r²SCAN with HSE06's shift run on non-crystalline 71Ta2O5·29Y2O3 (remark: a learned potential made the glass) finished: computed band gap energy by the Tauc method = 4.88 eV, refractive index at 633 nm = 2.064
DFT-r2SCAN run on non-crystalline As22Sb12Te34Se32 (remark: a learned potential made the glass) finished: low-frequency dielectric constant = 23.3
r²SCAN+rVV10 run on non-crystalline 60.9HfO2·14.9La2O3·13.8TiO2·10.3SiO2 (remark: a learned potential made the glass) finished: gravimetric density = 7.424 g cm⁻³, modulus of elasticity in tension = 119 GPa, average coordination number of the cations = 6.30, mean nearest-neighbour bond distance = 2.186 Å, E_form = -3.65 eV atom⁻¹
r²SCAN with HSE06's shift run on amorphous In52Si30Zn18 oxide (remark: a learned potential made the glass) finished: refractive index at 633 nm = 1.867
r²SCAN+rVV10 run on non-crystalline Hf0.53Y0.47O1.513N0.168 (remark: a learned potential made the glass) finished: gravimetric density = 7.496 g cm⁻³, modulus of elasticity in tension = 128 GPa, average coordination number of the cations = 6.25, mean nearest-neighbour bond distance = 2.203 Å, E_form = -3.57 eV atom⁻¹
r²SCAN with HSE06's shift run on non-crystalline 60.6SiO2·17P2O5·18.2TiO2·4.2B2O3 (remark: a learned potential made the glass) finished: computed band gap energy by the Tauc method = 4.31 eV, refractive index at 633 nm = 1.611
r²SCAN+rVV10 run on non-crystalline 55SiO2·40BaO·5MgO (remark: a learned potential made the glass) finished: gravimetric density = 3.997 g cm⁻³, modulus of elasticity in tension = 59.7 GPa, average coordination number of the cations = 5.54, mean nearest-neighbour bond distance = 2.308 Å, E_form = -3.17 eV atom⁻¹
DFT-r2SCAN run on non-crystalline Si0.94Al0.06O0.537N0.955 (remark: a learned potential made the glass) finished: low-frequency dielectric constant = 7.43